Calculated properties

GaAs (F-43m) with Sn on 3.7% of the Ga sites (8.1×10²⁰ cm⁻³), periodic array of neutral dopants, at the undoped r2SCAN lattice, no spin-orbit coupling / LAK on r2SCAN geometries (remark: the same calculation in HSE06 missed its lab check) / calculated carrier-induced bandgap shift at matched electron density (undoped host, uniform neutralising background): -0.008 eV
Σ3 (441)/(225)[11̄0] asymmetric tilt grain boundary in fcc Al / r2SCAN (remark: not checked against measurements) / work of decohesion to relaxed, pristine free surfaces: 1.90 J m⁻² / work of separation of the perfect crystal along the grain boundary planes: 2.18 J m⁻²
C at the Σ3 symmetric tilt GB (coherent twin, plane (112), axis [11̄0]) in bcc Mo, interstitial, 2.74 solute atoms/nm² / LAK + Landauer transport (remark: the same calculation in r2SCAN missed its lab check on pure metals' clean boundaries; may not be converged) / RA_doped − RA_clean: 0.161 fΩ m² / resistance-area product: 0.828 fΩ m² / mean reflection coefficient for electrons: 48.9 % / Landauer conductance divided by cross-sectional area: 0.5902 ×10¹⁵ S/m²
gaseous Si(CF3)F, name: fluoro(trifluoromethyl)silicon / ωB97M-V//ωB97X-D3(BJ) / weight of Si-centered 3p orbitals in the vertical-ionization hole orbital: 34 % / weight of Si-centered 3s orbitals in the vertical-ionization hole orbital: 24 % / weight of F-centered 2p orbitals in the vertical-ionization hole orbital: 22 % / weight of C-centered 2p orbitals in the vertical-ionization hole orbital: 9 % / weight of C-centered 2s orbitals in the vertical-ionization hole orbital: 6 % / weight of the vertical-ionisation hole orbital outside the span of the occupied free-atom shells: 6 %
adsorbate-free Cu(100) surface, ordered monolayer of the phosphonic acid C2H7O3P (R-PO(OH)2 → RPO3H* + ½ H2, R = ethyl), coverage 5.26 molecules nm⁻², 2 per surface cell / optB88-vdW on rev-vdW-DF2 geometries (remark: not checked against measurements; noisy by about 0.05 eV) / substrate workfunction (WF) before SAM deposition: 4.83 eV
diamond cubic Si (space group No. 227), pair made of a substitutional Zn dopant and a substitutional Ge dopant, charge +1, spin 3/2, about C3v symmetry, nucleus: Si with 3 Si at 2.34 Å and 1 Zn at 2.44 Å, 2.44 Å from the atom with the most spin, mean of 3 alike / HSE06 (remark: the ground state is unsure; probably depends on the cell's size; sensitive to the k-mesh; the isotropic part lacks core polarization) / ²⁹Si HFC Axx (principal value of smallest magnitude): -6.94 MHz / intermediate-magnitude principal value of the ²⁹Si hyperfine tensor: -7.00 MHz / silicon-29 hyperfine interaction along the principal axis of strongest coupling: -37.6 MHz
amorphous 3:1:2 indium-gallium-zinc oxide, In atom (bonded to 6 O; to 5 O without the defect; 2.81 Å from the defect) at interstitial H (charge +1; as a hydroxyl; nearest metals Zn at 2.5 Å, Ga at 2.5 Å, In at 2.6 Å, In at 2.8 Å and In at 2.9 Å) / HSE06 on r2SCAN geometries (remark: such values missed their lab check, which had only other elements; a learned potential made the glass) / nuclear quadrupole interaction constant C_Q(¹¹⁵In): -112 MHz
one Y adatom on free-standing monolayer 1H-MoS₂ with a 21.8° pentagon/heptagon tilt grain boundary (Mo-Mo bonded), at the saddle point for penetration through the sheet / r2SCAN+rVV10 / E_def of the sheet: 3.64 eV
an O vacancy in amorphous In-Ga-Zn oxide (In:Ga:Zn = 10:1:1), 177-atom sample no. 1, Fermi level at the conduction band minimum, against ½O2 / HISS (remark: a learned potential made the glass; not checked against measurements) / minimum formation energy among the sites for charge +2: 2.57 eV / minimum formation energy among the sites for charge 0: 2.92 eV
electron-induced heterolysis Ru(OH)₂ → Ru(OH)⁺ + OH⁻ in the gas phase / ωB97M-V//ωB97X-D3(BJ) (remark: not checked against measurements) / 0 K thermochemical limit for the reaction: 9.85 eV
gaseous ZrMeCl2, name: dichloro(methyl)zirconium / ωB97X-D3(BJ) / zero-point vibrational energy: 0.975 eV / minimum harmonic frequency ω_min: 41 cm-1 / highest harmonic frequency ω_max: 3123 cm-1
clean (100) facet of the cubic polymorph of TaN (distorted structure), O atom (bonded to 2 Ta of the surface; one of 2 alike) of reacted O3 (split into 3 × O (on Ta)), adsorption density 0.65 nm⁻² / RPBE ΔSCF on r2SCAN+rVV10 geometries (remark: not checked against measurements; the thin slab distorts; the surface is metastable, as it has a lower form; the slab is probably too thin, so it may be 0.4 eV off; other products may be lower) / O 1s BE shift vs. O bound to O in O₃(g), with the adsorbate-free surface's work function added: -8.27 eV
perovskite cell of 8 SrTiO₃ units with 2 of its titanium atoms replaced by hafnium, Cc (No. 9), one stress-free SQS cell, pseudocubic setting with a ≤ b ≤ c / PBEsol (remark: not checked against measurements; functionals give different space groups; the cell is polar, so this may be a frozen ferroelectric's response; omits the quantum motion that keeps real SrTiO3 non-polar; includes local shifts around the defects) / ionic polarisation (point-charge model, formal valences): 15.6 μC/cm2
gas-phase dissociative electron attachment e⁻ + CF2=CFCH=CH2 → CF2CFCHCH⁻ + H, parent molecule: 1,1,2-trifluoro-1,3-butadiene / CCSD(T)//ωB97X-D3(BJ) (remark: not checked against measurements) / 0 K thermochemical limit for the reaction: 3.36 eV
native copper oxide modeled as Cu₂O(100) with 5.6 bridging OH nm⁻², reaction Mo(MeCp)(CO)2(NO) → Mo(MeCp)(CO)(NO)* + CO (Mo(MeCp)(CO)2(NO) = dicarbonyl(methylcyclopentadienyl)(nitrosyl)molybdenum), surface cell area 1.43 nm² / r2SCAN+rVV10 (remark: not checked against measurements) / reaction energy to the adsorbed products, relative to the separated reactants: -0.27 eV / net reaction energy with reactants and products at infinite separation: 0.11 eV / reaction energy for desorption of the gaseous product: 0.38 eV
antipolar orthorhombic (Pbca) Hf0.5Zr0.5O2 with Ca on 9.38% of the cation sites and compensating vacancies on 4.69% of the O sites, stress-free, one quasi-random Zr15Hf14Ca3O61 cell / HSE06 on r2SCAN+rVV10 geometries (remark: not checked against measurements; a more distorted form of the stress-free polar phase is lower) / offset of the highest occupied level from that of the polar Pca2_1 phase, aligned at the anions: -0.18 eV / E_CBM − E_CBM(polar Pca21 phase), aligned at the anions: -0.07 eV